amorphous HfO2 with 6.7 OH per nm², MoO2Cl2 adsorbed on a full inhibitor layer of bis(dimethylamino)dimethylsilane (bound by SiMe2(NMe2)2 + H* → SiC4H12N* + C2H7N; 1.7 per nm²), less one molecule per cell,, 1.19 nm² cell by optB88-vdW//r2SCAN+rVV10 (remark: not checked against measurements; includes a rearrangement of the surface; one patch of a glass that a learned potential made) → E_ads of the molecule (negative = bound) -1.50 eV
clean W(110) surface, reaction MoO2Br2 → MoO2Br2* (between the inhibitors) at a full inhibitor layer of butanethiol (bound by BuSH → C4H9S* + ½ H2; 6.1 per nm²), less one molecule per cell,, lateral cell area: 1.48 nm² by r2SCAN+rVV10 (remark: not checked against measurements; other bonds change too; the inhibitors move aside, over an unknown barrier; the reference layer relaxed to a lower form) → reaction energy from the separated reactants to the adsorbed products -4.06 eV
non-crystalline SiO₂ with 4.1 surface OH groups per square nanometer, reaction O-H* + MoCl5 → O-MoCl4* + HCl at a full inhibitor layer of benzoic acid (bound by PhCOOH + OH* → C7H5O2* + H2O; 3.4 per nm²), 1.45 nm² supercell, gas pressure 10 Pa by transition-state theory on rev-vdW-DF2//r2SCAN+rVV10 (remark: not checked against measurements; a higher saddle may lie on the way; one patch of a glass that a learned potential made; the slab has a lower form; with estimated vibrations) → log10 of the first-order rate constant for reaction of the adsorbed species, in s⁻¹, at 400 °C -10.3
bare Ru(0001), tricarbonyl(trimethylenemethane)ruthenium adsorbed on a full inhibitor layer of CF3C2H4SH (bound by CF3C2H4SH → C3H4SF3* + ½ H2; 5.7 per nm²), less one molecule per cell,, 1.57 nm² cell by rev-vdW-DF2//r2SCAN+rVV10 (remark: not checked against measurements; the reference layer relaxed to a lower form) → E_ads of the molecule (negative = bound) -0.58 eV
clean TiN(100) surface, reaction ZrCp(NMe2)3 → Zr(C5H5)(NMe2)2* + NMe2* (ZrCp(NMe2)3 = (cyclopentadienyl)tris(dimethylamido)zirconium) at a full inhibitor layer of aniline (bound by aniline → C6H6N* + ½ H2; 4.5 per nm²), 1.78 nm² supercell, gas pressure 10 Pa by transition-state theory on rev-vdW-DF2//r2SCAN+rVV10 (remark: not checked against measurements; from a constrained structure, not a true saddle; its electronic state is in doubt; the inhibitors move aside, over an unknown barrier; with estimated vibrations) → Arrhenius activation energy at 250 °C, relative to the adsorbed state 5.07 eV, log10 of the first-order rate constant for reaction of the adsorbed species, in s⁻¹, at 250 °C -40.8
bare Cu(111), reaction Ru(C6H6)(chd) → C12H13Ru* + H* (by C-H scission; Ru(C6H6)(chd) = (benzene)(1,3-cyclohexadiene)ruthenium), 0.88 nm² cell by RPBE//r2SCAN+rVV10 (remark: not checked against measurements) → energy change from isolated reactants to adsorbed products, surface annealed 1.37 eV